AgCuF6 [R-3] was studied in PBE, where its calculated density equals 4.19 g cm⁻³, its energy relative to the most stable decomposition products equals -12 meV per atom and its cohesive energy equals 2.81 eV/atom.

MnMo$_2$O$_7$ [C2/m, #12] was studied in r2SCAN+U, where its calculated density equals 3.85 g cm⁻³ and its energy relative to the most stable decomposition products equals 73 meV per atom.

Within r2SCAN+U+rVV10, O3-NaCrO2 [R-3m] is found to have a calculated density of 4.42 g cm⁻³ and an energy relative to the most stable decomposition products of -166 meV per atom.

Within r2SCAN+U, Na$_2$CoAlO$_4$ [C2/m, #12] is found to have a calculated density of 4.35 g cm⁻³ and an energy relative to the most stable decomposition products of 11 meV per atom.

K$_2$NaInBr$_4$ [P4/mmm, #123] was studied in r2SCAN, where its calculated density equals 3.25 g cm⁻³, its energy relative to the most stable decomposition products equals 40 meV per atom and its cohesive energy equals 2.91 eV/atom.

gadolinium copper oxide [I4/mmm, #139] was studied in r2SCAN, where its calculated density equals 8.22 g cm⁻³ and its cohesive energy equals 6.20 eV/atom.

C5H2N3Cl [P1] was studied in PBE+D3, where its calculated density equals 1.58 g cm⁻³.

Within r2SCAN, Re$_2$B$_3$ [R3m, #160] is found to have a calculated density of 13.91 g cm⁻³, an energy relative to the most stable decomposition products of 43 meV per atom, a cohesive energy of 7.11 eV/atom and a DOS at the Fermi level of 0.25 per eV per atom.